Calculated properties

C [Fd-3m], B on C's site next to O on C's site, charge -2, C1 symmetry, atom: the defect's O, with 1 C and 1 B as neighbours by r2SCAN meta-GGA => on-site force constant along the stiffest axis (all other atoms fixed) 52.9 eV/Å², on-site force constant along the intermediate principal axis (all other atoms fixed) 26.1 eV/Å², on-site IFC (softest axis, other atoms fixed) 10.3 eV/Å²